Computed values

Calculations on the reaction Ta-N + HBr → Ta-Br + H-N of one molecule with one Ta-N bond in amorphous Ta3N5 (at one 2.04 Å bond picked as typical, with the attacked Ta bonded to 5 N, and the leaving N to 4 Ta at angles of 97°, 98° and 140° to the bond, in the product) with r2SCAN+rVV10 (remark: a learned potential made the glass; other bonds change too; the molecule splits at another bond first; the attacked bond doesn't fully break) yield a distance of the departing nitrogen atom from the attacked tantalum atom of 2.27 Å, a Ta–Br distance (attacked atom to the molecule's Br) of 2.60 Å, a Br(molecule)–H(transferred) distance of 2.32 Å and a d(N_leaving–H_transferred) of 1.04 Å.